Computed values

At the B2GP-PLYP-D3(BJ)//ωB97X-D3(BJ) level, the gas-phase EI fragmentation pathway Ge(SH)3 + e⁻ → [Ge(SH)2]⁺ + SH + 2e⁻ (remark: not checked against measurements) shows a thermochemical threshold energy at 0 K of 10.24 eV.
At the r²SCAN-D4//PBE0-D3(BJ) level, the gas-phase reaction GaPhCl2 → GaCl2 + Ph (remark: not checked against measurements) shows a bond dissociation enthalpy at 298 K of 331.4 kJ/mol.